Simulation summary

| Compound | Symmetry | Method | Remark | Energy of mixing from BaTaO3 and CaTaO3 in the Pm-3m structure [meV/atom] |
|---|---|---|---|---|
| BaCa<sub>2</sub>Ta<sub>3</sub>O<sub>9</sub> | P-3m1 | GGA-PBEsol | doubtful: the cell and its end members may not have kept one structure | 1.131 |
| BaCaTa<sub>2</sub>O<sub>6</sub> | Fm-3m | GGA-PBE | doubtful: it includes the strain energy of another functional's geometry | 10.13 |